With r2SCAN+D3(BJ), we obtain for a sheet of ThNI (P4/nmm) (3 layers) a mean distance to the nearest neighbour of 2.737 Å, a height between the outermost atoms of 24.88 Å and a mean spacing of the layers of 9.309 Å.